First-principles data

Calculations on aluminum–zirconium divacancy in Al3Zr in I4/mmm (Strukturbericht D0_23) with RPBE (remark: not checked against measurements) yield a pairing energy for Al vacancy and Zr vacancy (energy released on pairing) of 0.10 eV.
With HSE06 + one-dimensional multiphonon theory, we obtain for fluorine substituting for oxygen in m-HfO2 (at the O site with 3 Hf neighbors (average distance 2.08 Å), spin moment 1 μB in the 0 charge state and 0 μB in the -1 charge state) (remark: near or past the s-wave limit, so it only shows fast capture; such values missed their lab check badly, and real capture can be far faster) an electron capture cross section by direct multiphonon emission at 300 K for the defect in charge state 0 of 4.1e-16 cm², an electron capture cross section by direct multiphonon emission at 150 K for the defect in charge state 0 of 5.1e-17 cm², an electron capture cross section by direct multiphonon emission at 450 K for the defect in charge state 0 of 1.1e-15 cm², a direct multiphonon rate coefficient for electron capture at T = 300 K into the defect with initial charge q = 0 of 3.9e-09 cm³/s and a thermal activation energy of σ_n near 300 K, electron capture at q = 0 of 0.07 eV.
With LAK on r2SCAN geometries, we obtain for an O atom (bonded to 2 Ga and 2 Zn at 1.85 to 2.42 Å) in In-Ga-Zn oxide (amorphous, 1:3:2 metal atomic ratio) (quenched, defect-free, sample ID 3) (remark: such values missed their lab check; a learned potential made the glass) a ¹⁷O quadrupole coupling constant (C_Q) of 4.26 MHz.
Calculations on an isolated Ir adatom at an Sb-alloyed A-type step edge on Ir(111) (Sb in alternate edge sites) with PBEsol (remark: the same calculation in r2SCAN+rVV10 missed its lab check on barriers; the adatom is metastable, as it's lower once it enters or rearranges the surface; it may sink or react before it hops; the added element's arrangement is assumed) yield a hop barrier on the terrace at the top of the step of 0.318 eV, a ledge diffusion barrier, hopping at the foot of the step of 0.881 eV, a hopping barrier for interlayer transport down the step, measured from the upper-edge site of 1.014 eV, an Ehrlich-Schwoebel (ES) barrier, hopping mechanism, as descent saddle minus terrace saddle of 0.620 eV, an activation energy for step descent via the exchange mechanism, starting at the upper edge of 0.263 eV and an additional step-edge barrier for exchange descent, taken as descent saddle energy minus terrace saddle energy of -0.131 eV.